Calculated properties

r2SCAN gives orthorhombic ordered Y2Se0.5S0.5Te2(1 0 0) in Imm2, orthorhombic (4.4 Å thick film) (remark: doubtful: the gap is so narrow that the bands may be crossed or inverted) a calculated smallest direct gap of 0.047 eV.

PBE+D3(BJ) gives a sheet of Hf2ZrTiS8 in C2/m (2 layers) an effective mass of electrons of 0.52 m_e.

PBEsol gives CaF2-type NiSi2(3 1 1) (8.1 Å thick film) a calculated band-gap energy of 0.00 eV.

optB88-vdW predicts that Ta(Ti) (site 2 of 2) in orthorhombic Ti3VSi8 in C222, orthorhombic (1 of 6 replaced) (remark: doubtful: it includes the strain energy of another functional's geometry) has a substitution energy of 0.32 eV.

PBE gives a (11-20) film of SrGaAl (thickness ~11 Å, Sn replacing the outermost Al atoms) a N(E) within ~0.2 eV of E_F of 0.630 states/eV per atom.

PET-OMat-S (machine-learned potential) gives the (0001) surface of Li3Al2 in R-3m (18.8 Å film) a surface energy σ of 1.80 J m-2.

r2SCAN gives a (010) film of Ga (slab thickness of about 12 Å) an electron work function of 4.56 eV.

r2SCAN gives L12 Fe3Pt(1 1 1) (4.3 Å thick film) an electron work function of 4.84 eV.

PET-OMat-S (machine-learned potential) gives La substituting for Th in ThWB4 in Cmmm (1 in 4) a substitution energy of 0.48 eV.

PBEsol predicts that tetragonal ordered Mn3Fe3GaAs0.5P0.5 in I-42m, tetragonal has a net spin moment of 1.47 Bohr magnetons per atom.

PBE predicts that tetragonal Fe4Co(1 1 0) in I4/m, tetragonal (13.5 Å thick film) has a surface energy σ of 2.58 J m-2.

PBEsol predicts that tetragonal NbVO4(1 1 0) in I4_1md, tetragonal (7.0 Å thick film) has an electron work function of 5.27 eV.

revPBE gives cubic Ba2LaPO6 in Fm-3m, cubic a mean atomic volume of 14.5 Å³/atom.

PBEsol predicts that corundum-type Ti2O3(0001) (9.3 Å thick film) has a surface energy σ of 1.85 J m-2.

PBE gives monoclinic ordered Rb0.5Li0.5F(0 0 1) in C2/c, monoclinic (11.6 Å thick film) an EA of 0.89 eV.

PBEsol gives cubic Ag3Pt(1 1 1) in Pm-3m, cubic (6.9 Å thick film) a surface energy σ of 1.19 J m-2.